{"formula": "w-aluminum nitride", "case": "nitrogen self-interstitial complexed with a substitutional boron impurity at the aluminum site, charge +2, spin 1/2, about Cs symmetry, nucleus: Al with 4 N at 1.85 to 1.94 Å, 2.74 Å from the atom with the most spin, mean of 2 alike", "xc": "hybrid DFT (HSE06)", "quadrupole coupling eQVzz/h of ²⁷Al [MHz]": 8.61, "field-gradient asymmetry η": 0.20, "net spin on the atom (in its Voronoi cell) [electrons]": 0.018, "net s spin on the atom (in its PAW sphere) [electrons]": 0.005, "net p spin on the atom (in its PAW sphere) [electrons]": 0.008, "net d spin on the atom (in its PAW sphere) [electrons]": 0.004}